Simulation summary

| Formula | Case | Method | Remark | Mean length of the stretching bonds [Å] |
|---|---|---|---|---|
| α-cristobalite SiO2(101) with a single-silanol density of 4.9 nm⁻² | band of the symmetric C-H stretch of CH3 bonded to C (mixed with the symmetric C-H stretch of CH2 bonded to C and N; 2 modes per cell) at the reacting site after the step O-SiMe3* + SiH2(NEt2)2 → O-SiH2(NEt2)* + SiMe3(NEt2) (earlier: SiMe3(NMe2) binds at O-H and loses NMe2 as HNMe2), 1.6 nm² surface cell | rev-vdW-DF2 | the product may have lower forms | 1.102 |
| pristine Si(001)(2×1) | band of the Si-H stretch of SiH bonded to Ge and two Si (one mode per cell) at the reacting site after the step SiHCl3(g) → SiCl3* + H* (at the two atoms of one dimer (bare Si and bare Ge)), 2.4 nm² surface cell | PBEsol | the product may have lower forms | 1.506 |